| Formula | Case | Theory | Remark | Result |
|---|---|---|---|---|
| substitutionally Ga-doped w-CdSe (P6_3mc), Ga on 6.25% of the Cd sites, 1.1×10²¹ cm⁻³ | periodic array of neutral dopants, at the undoped r2SCAN+rVV10 lattice, no spin-orbit coupling | LAK on r2SCAN geometries | the same calculation in HSE06 missed its lab check | optical effective mass along c (undoped host with as many electrons in rigid bands) 0.451 m_e; optical effective mass perpendicular to c (undoped host with as many electrons in rigid bands) 0.482 m_e |
| InGaZnO₄:Sb (R3m, 25% substitution on the Zn site, [Sb] = 3.1×10²¹ cm⁻³) | crystal with Ga and Zn in separate layers, periodic array of neutral dopants, at the undoped r2SCAN lattice, site symmetry 1, no spin-orbit coupling | LAK on r2SCAN geometries | the same calculation in HSE06 missed its lab check; the host is distorted throughout the cell; another form is close in energy, and other methods may prefer it | optical effective mass along c (undoped host with as many electrons in rigid bands) 0.960 m_e; optical effective mass perpendicular to c (undoped host with as many electrons in rigid bands) 0.555 m_e |
| InN (P63mc) with S on 6.25% of the N sites (2.0×10²¹ cm⁻³) | periodic array of neutral dopants, at the undoped r2SCAN lattice, no spin-orbit coupling | LAK on r2SCAN geometries | the same calculation in HSE06 missed its lab check | optical effective mass along c (undoped host with as many electrons in rigid bands) 0.532 m_e; optical effective mass perpendicular to c (undoped host with as many electrons in rigid bands) 0.569 m_e |
| Zn-doped GaAlAs₂ (P-4m2, 1.4×10²¹ cm⁻³, 12.5% of Al sites substituted) | ordered alloy, periodic array of neutral dopants, at the undoped r2SCAN lattice, no spin-orbit coupling | HSE06 on r2SCAN geometries | this method missed its lab check | optical effective mass along c (undoped host with as many holes in rigid bands) 0.493 m_e; optical effective mass perpendicular to c (undoped host with as many holes in rigid bands) 0.495 m_e |
| InAlP₂:Cd (P-4m2, [Cd] = 6.8×10²⁰ cm⁻³, 6.25% of Al sites) | ordered alloy, periodic array of neutral dopants, at the undoped r2SCAN lattice, no spin-orbit coupling | r2SCAN | the same calculation in HSE06 missed its lab check | optical effective mass along c (undoped host with as many holes in rigid bands) 0.747 m_e; optical effective mass perpendicular to c (undoped host with as many holes in rigid bands) 0.625 m_e |
| Hf-doped Zn₂SnO₄ (P₄₁₂₂), 6.25% Hf_Zn, 1.5×10²¹ cm⁻³ | periodic array of neutral dopants, site beside 6 O, at the undoped r2SCAN lattice, site symmetry 2, no spin-orbit coupling | TASK on r2SCAN geometries | the same calculation in HSE06 missed its lab check; another form is close in energy, and other methods may prefer it | optical effective mass along c (undoped host with as many electrons in rigid bands) 0.599 m_e; optical effective mass perpendicular to c (undoped host with as many electrons in rigid bands) 0.630 m_e |
| InGaZnO₄ (R3m) doped with tantalum to 7.7×10²⁰ atoms/cm³ (6.25% of the zinc sites) | crystal with Ga and Zn in separate layers, periodic array of neutral dopants, at the undoped r2SCAN lattice, site symmetry m, no spin-orbit coupling | LAK on r2SCAN geometries | the same calculation in HSE06 missed its lab check | optical effective mass along c (undoped host with as many electrons in rigid bands) 0.921 m_e; optical effective mass perpendicular to c (undoped host with as many electrons in rigid bands) 0.509 m_e |
| anatase TiO2 (I41/amd) with Cl on 1.56% of the O sites (9.1×10²⁰ cm⁻³) | periodic array of neutral dopants, at the undoped r2SCAN lattice, site symmetry m, no spin-orbit coupling | TASK on r2SCAN geometries | the same calculation in HSE06 missed its lab check; another form is close in energy, and other methods may prefer it | optical effective mass along c (undoped host with as many electrons in rigid bands) 6.26 m_e; optical effective mass perpendicular to c (undoped host with as many electrons in rigid bands) 0.638 m_e |
| P42/mnm phase of SnO₂ containing 1.1×10²¹ iodine atoms per cm³ in place of 2.08% of its oxygen atoms | periodic array of neutral dopants, at the undoped r2SCAN lattice, site symmetry m, no spin-orbit coupling | TASK on r2SCAN geometries | the same calculation in HSE06 missed its lab check; another form is close in energy, and other methods may prefer it | optical effective mass along c (undoped host with as many electrons in rigid bands) 0.366 m_e; optical effective mass perpendicular to c (undoped host with as many electrons in rigid bands) 0.442 m_e |
| 2H-CdSe (P6₃mc) with Br substituting for 2.78% of the Se, 4.9×10²⁰ cm⁻³ | periodic array of neutral dopants, at the undoped r2SCAN+rVV10 lattice, no spin-orbit coupling | LAK on r2SCAN geometries | the same calculation in HSE06 missed its lab check | optical effective mass along c (undoped host with as many electrons in rigid bands) 0.317 m_e; optical effective mass perpendicular to c (undoped host with as many electrons in rigid bands) 0.349 m_e |
| 2H-MoSe₂ (space group P63/mmc) with P replacing 1% of the Se atoms (3.2×10²⁰ cm⁻³) | bulk layered crystal, periodic array of neutral dopants, at the undoped r2SCAN+rVV10 lattice, no spin-orbit coupling | TASK on r2SCAN+rVV10 geometries | the same calculation in HSE06 missed its lab check | optical effective mass along c (undoped host with as many holes in rigid bands) 1.13 m_e; optical effective mass perpendicular to c (undoped host with as many holes in rigid bands) 0.826 m_e |
| γ-InSe (R3m) doped with Si on 6.25% of the In sites (1.1×10²¹ cm⁻³) | bulk layered crystal, periodic array of neutral dopants, site beside 3 Se and 1 In (in its layer's upper half, along z), at the undoped r2SCAN+rVV10 lattice, site symmetry 3m, no spin-orbit coupling | HSE06 on r2SCAN+rVV10 geometries | this method missed its lab check; another form is close in energy, and other methods may prefer it | optical effective mass along c (undoped host with as many electrons in rigid bands) 0.408 m_e; optical effective mass perpendicular to c (undoped host with as many electrons in rigid bands) 0.379 m_e |